Simulation summary

LiCuGa2Se4 (I-42m) / r2SCAN shifted to the HSE06 gap / refractive index at 589 nm (across c) 2.76 / refractive index at 589 nm (along c) 3.03
ScNbIr2Bi2 (Pmn21) / DFT-r2SCAN / nearest neighbours (Nb–Ir) 2.56 Å / nearest neighbours (Ir–Bi) 2.72 Å / nearest neighbours (Sc–Ir) 2.79 Å